Calculated properties

orthorhombic Y$_{4}$PdPt$_{3}$ (space group Pmm2, no. 25)
functional: r2SCAN
Y 4d contribution to N(E$_{F}$) in states per eV per Y atom: 0.84
Pd 4d contribution to N(E$_{F}$) in states per eV per Pd atom: 0.11
Pt 5d contribution to N(E$_{F}$) in states per eV per Pt atom: 0.13

tetragonal Ca$_{2}$Pd$_{3}$SnGe$_{4}$ (space group P$\bar{4}$m2, no. 115)
functional: r2SCAN
electron occupation of the 4d subshell per palladium atom: 9.3
normalized first moment of the occupied Pd 4d projected density of states about E$_{F}$: -3.54 eV
electron occupation of the 5s subshell per tin atom: 1.3
normalized first moment of the occupied Sn 5s projected density of states about E$_{F}$: -8.14 eV
electron occupation of the 5p subshell per tin atom: 2.6
normalized first moment of the occupied Sn 5p projected density of states about E$_{F}$: -4.26 eV

tetragonal EuRuB (space group P4/nmm, no. 129)
functional: r2SCAN+rVV10
electron occupation of the 5d subshell per europium atom: 1.4
normalized first moment of the occupied Eu 5d projected density of states about E$_{F}$: -1.99 eV
electron occupation of the 4f subshell per europium atom: 6.8
normalized first moment of the occupied Eu 4f projected density of states about E$_{F}$: -0.40 eV
electron occupation of the 4d subshell per ruthenium atom: 7.2
normalized first moment of the occupied Ru 4d projected density of states about E$_{F}$: -2.84 eV

triclinic C$_{18}$H$_{10}$N$_{4}$O$_{4}$Zn (space group P$\bar{1}$, no. 2)
functional: r2SCAN+rVV10
mean Zn Bader volume: 10.3 Å3
mean C Bader volume: 9.2 Å3
mean O Bader volume: 16.5 Å3
mean N Bader volume: 14.7 Å3
mean H Bader volume: 6.0 Å3